Simulation summary

## gaseous TiCl3(NH2)
PBE0-D3(BJ) results
shortest Ti-Cl distance (centre to ligand): 2.182 Å
longest Ti-Cl distance (centre to ligand): 2.193 Å
Ti-N distance (centre to ligand): 1.839 Å
intrinsic atomic orbital charge on the central Ti: 1.26 e
Bader charge on the central Ti: 2.10 e

## gaseous TiCl4(CO), name: carbonyltetrachlorotitanium
ωB97X-D3(BJ) results
shortest Ti-Cl distance (center to ligand): 2.159 Å
longest Ti-Cl distance (center to ligand): 2.180 Å
Ti-C distance: 2.693 Å
smallest C-Ti-Cl angle: 79 degrees
largest C-Ti-Cl angle: 180 degrees
smallest Cl-Ti-Cl angle: 101 degrees

## gaseous TiCl3⁻, triplet, anion of: titanium trichloride
ωB97X-D3(BJ) results
shortest Ti-Cl distance (center to ligand): 2.330 Å
longest Ti-Cl distance (center to ligand): 2.350 Å
smallest Cl-Ti-Cl angle: 112 degrees
largest Cl-Ti-Cl angle: 124 degrees

## gaseous TiCl3(OH)⁻, doublet, anion of: trichloro(hydroxo)titanium
ωB97X-D3(BJ) results
shortest Ti-Cl distance (center to ligand): 2.304 Å
longest Ti-Cl distance (center to ligand): 2.321 Å
Ti-O distance: 1.840 Å
smallest Cl-Ti-Cl angle: 108 degrees
largest Cl-Ti-Cl angle: 110 degrees
smallest Cl-Ti-O angle: 106 degrees